Calculated properties

| Compound | Space group | Case | Theory | Remark | Result |
|---|---|---|---|---|---|
| CaAg2SiSe4 | I222 | Eu on Ca's site | r2SCAN+rVV10 with HSE06 band edges | - | unpaired electron number in the q = 0 state 7 |
| InAgTeSe | I2₁2₁2₁ | Se monovacancy | r2SCAN+rVV10 with HSE06 band edges | - | unpaired electron number in the q = +2 state 0.00; unpaired electron number in the q = 0 state 0.00; unpaired electron number in the q = -1 state 1 |
| CdK₂O₂ | Pbcn | Cd monovacancy | r2SCAN with HSE06 band edges | - | unpaired electron number in the q = +1 state 1; unpaired electron number in the q = 0 state 0.00; unpaired electron number in the q = -1 state 1; unpaired electron number in the q = -2 state 0.00 |
| CdMg₅S₆ | C2/m | Li at the Cd position | DD-RSH-CAM | - | ε(1+/1−) − Ev 0.57 eV; Ec − ε(1+/1−) 3.12 eV |
| TlPd₅As | P4/mmm | (101) facet, terminated by Pd over Pd and Pd | DFT-r2SCAN | - | workfunction 4.38 eV |
| monoclinic ZrO2 | P21/c | Ca on Zr's site next to Cl on O's site | PBE0 | the host may rearrange around Ca_Zr–Cl_O(+3); Ca_Zr–Cl_O(+3) may not be converged; the host may rearrange around Ca_Zr(0); the host may rearrange around Cl_O(+3) | pair binding energy (Ca(Zr)× + Cl(O)••• -> (Ca(Zr)-Cl(O))•••, energy cost of separating the pair) 0.87 eV |
| Hf₄ScN₅ | I4/m | isolated Nb solute atom | DFT-r2SCAN | it replaces Hf; with a chemical potential of -2.08 eV for the replaced atom | E_sol relative to the pure solute element -0.75 eV |
| CrInTe₃ | P2₁/m | - | DFT-HSE06 | - | theoretical electronic band gap of a single layer 0.29 eV |
| ordered BiTe₀.₅S₂.₅ | Cmcm | - | r2SCAN+rVV10 | - | energy cost of exfoliation per unit area (ΔE_exf) 23.5 meV Å⁻²; energy per atom required to isolate a layer from the bulk 102 meV per atom; E_exf (lower-energy stacking) 25.0 meV Å⁻² |
| As₂Te₂.₂₂₂Se₀.₇₇₈ | C2/m | random solid solution | r2SCAN+rVV10 | - | mixing energy per atom (ΔE_mix) 7.0 meV per atom; enthalpic interaction parameter 0.061 eV per shared site; mass density 5.83 g/cm3; deviation from Vegard's law, (V − V_Vegard)/V_Vegard 1.0 % |
| SnMgSb₂ | I-42d | Sb antisite on the Sn site | r2SCAN+rVV10 with HSE06 band edges | - | spectral width of the emission at T = 300 K (h⁺ capture, initial q = 0) 0.18 eV |
| SrY2O4 | Fd-3m | Sr on Y's site, in the growth that favours it most | r2SCAN with HSE06 band edges | further charges may be stable | defect formation enthalpy with the Fermi energy at midgap 0.01 eV |